Calculated properties

* Bi2GeTe4(0001)/SrUO4(01-12) heterointerface: r2SCAN+rVV10 with HSE06 band edges valence offset (film less substrate) 1.71 eV
* CuPN2(100)/BaMg2As2(0001) heterointerface: r2SCAN+rVV10 with HSE06 band edges valence offset (film less substrate) -0.34 eV, conduction offset (film less substrate) 1.38 eV